Calculated properties

monoclinic ScSbO₃ (space group C2/c, No. 15)
functional: r²SCAN shifted to the HSE06 gap
long-wavelength index of refraction: 2.16
clamped-ion dielectric permittivity ε(∞): 4.65
n(589 nm): 2.23
double refraction at long wavelengths: 0.098
birefringence value (Δn) at λ = 589 nm: 0.111
constringence: 23